First-principles data

Formula; Case; Theory; Remark; Ta 4f7/2 binding energy (referenced to the Fermi level, calibrated to one measured line) [eV]
clean, distorted cubic TaN(100) surface; "surface Ta atom (bonded to 5 N, and to O of the adsorbate; 0.6 Å below the adsorbate-free surface's top heavy atom; one of 2 alike) beside intact adsorbed CF3COOH, adsorbate coverage of 0.65 per nm²"; RPBE ΔSCF on r2SCAN+rVV10 geometries; "its lab check passed, but had no case like this; the thin slab distorts; the surface is metastable, as it has a lower form; the slab is probably too thin, so it may be 0.4 eV off; its calibration, in a metal, may not carry over"; 23.97